DFT results

PBE+D3(BJ) gives a (100)-oriented film of barium hydride chloride (about 9 Å thick, with Pb for the outermost Ba) an ionization potential (IP) of 5.01 eV.